DFT results

Crystal, Symmetry, System, Method, Surface energy γ [J m⁻²]
Bi3In3Zr10, "P-62m, No. 189", (11-22) surface, DFT-r2SCAN, 1.42